Formula & Space group & System & Method & Surface energy [J/m2] \\
\hline
Cu3VTe2Se2 & Cmm2, No. 35 & (010) face, outermost layer half a layer of Cu, subsurface Se & r²SCAN & 0.6 \\
ZnSO4 & Cmcm, No. 63 & (111) face, outermost layer half a layer of Zn, subsurface O & r²SCAN & 0.5 \\
CaMg5Se6 & C2/m, No. 12 & (10-1) face, outermost layer Se, subsurface CaMg5Se4 & r²SCAN & 0.4 \\
tetragonal Cu2CdGeSe4 & - & (101) face, outermost layer half a layer of Cd, subsurface Se & r²SCAN & 0.5 \\
La5Si2P2 & Cmce, No. 64 & (001) face, outermost layer 2 La, subsurface Si & r2SCAN+rVV10 & 1.0 \\
Co2P2O7 & P-1, No. 2 & (001) face, outermost layer 2 O, subsurface Co & r2SCAN+U & 0.5 \\
Ba7B4S13 & C2/c & (001) surface, ending in half a plane of S over S & r2SCAN+rVV10 & 0.6 \\
Sr3Se2S & Immm, No. 71 & (001) face, outermost layer Se, subsurface Sr & r2SCAN+rVV10 & 0.9 \\
Y7Ru2Te2 & Imm2 & (010) surface, ending in half a plane of YTe2 over Y & r²SCAN & 0.7 \\
La2Pd4Pt2B & I4/mmm, No. 139 & (101) face, outermost layer LaPd2Pt, subsurface B & r²SCAN & 1.0 \\
Sr2SiO4 & Fddd, No. 70 & (111) face, outermost layer Sr, subsurface O & r²SCAN & 0.8 \\
CoNi8 & I4/mmm, No. 139 & (100) face, outermost layer half a layer of CoNi2, subsurface 3 Ni & r²SCAN & 2.6 \\
C2H5CdN3O5S & P-1 & (1-12) surface, ending in O over HO & r2SCAN+rVV10 & 0.3 \\
Hf3C2N & Immm & (010) surface, ending in Hf3C2N over Hf3C2N & r²SCAN & 1.8 \\
GaGeSb & P-3m1, No. 164 & (01-11) face, outermost layer GaGeSb, subsurface GaGeSb & r2SCAN+rVV10 & 0.8 \\
Ba2Cu2CrF12 & P-1, No. 2 & (1-10) face, outermost layer F, subsurface F, F and Cu & r²SCAN & 0.4 \\
Zr3Ti3SiAs2 & P-62m, No. 189 & (10-10) face, outermost layer Zr, subsurface As & r²SCAN & 2.0 \\
Fe2ScF9 & P-3m1 & (10-10) surface, ending in half a plane of F over FeF, 2 F and ScF & r2SCAN+U & 0.8 \\
K2In2B2P4O16(OH)2 & P-1, No. 2 & (120) face, outermost layer O, subsurface O and O & r²SCAN & 0.6 \\
La3CuSiS7 & P63, No. 173 & (10-10) face, outermost layer S, subsurface S and La & r²SCAN & 0.7 \\
Ag(AsF6)2 & P-1 & (2-10) surface, ending in 2 F (out of Ag(AsF6)2) over AgAs2F10 (out of Ag(AsF6)2) and Ag(AsF6)2 & r2SCAN+rVV10 & 0.3 \\
cubic Dy2O3 & - & (201) face, outermost layer O, subsurface Dy, DyO2, 2 O and O & r²SCAN & 1.9 \\
Ti2ZnN & P63/mmc & (10-10) surface, ending in half a plane of N over Ti2Zn & r²SCAN & 2.2 \\
NaAlTe2 & I4/mcm & (110) surface, ending in half a plane of Na over Te & r2SCAN+rVV10 & 0.3 \\
Zn2VO3(PO4) & Cm, No. 8 & (010) face, outermost layer Zn, subsurface O & r²SCAN & 0.8 \\
CrN2 & P63/mmc, No. 194 & (10-10) face, outermost layer Cr, subsurface 4 N & r²SCAN & 3.1 \\
VCoB3 & Cmcm, No. 63 & (110) face, outermost layer V, subsurface Co & r²SCAN & 3.8 \\
Y2Be2GeO7 & P-421m, No. 113 & (201) face, outermost layer half a layer of O, subsurface half a layer of O and O & r²SCAN & 1.4 \\
V2WO6 & P42/mnm & (001) surface, ending in VO2 over WO2 & r2SCAN+U & 1.4 \\
LaIr5 & P6/mmm & (0001) surface, ending in half a plane of LaIr2 over 3 Ir & r²SCAN & 2.3 \\
Y2Pt & Pnma, No. 62 & (010) face, outermost layer Y2Pt, subsurface Y2Pt & r²SCAN & 1.1 \\
CuAs2 & P21/c & (001) surface, ending in CuAs over As & r²SCAN & 0.6 \\